ωB97M-V//ωB97X-D3(BJ) run on gas-phase reaction Ru(C2H5)Cp(CO)2 + cyclo[NHSiH2NHSiH2] → Ru(cyclo[NSiH2NHSiH2])Cp(CO)2 + C2H6, second reactant: a molecular model of a silazane ring of two Si; surface modeled: silicon nitride finished: Eckart tunneling factor at the highest transition state (100 °C) = 3.6, Eckart tunneling factor at the highest transition state (200 °C) = 2, Eckart tunneling factor at the highest transition state (300 °C) = 1.6, Eckart tunneling factor at the highest transition state (400 °C) = 1.4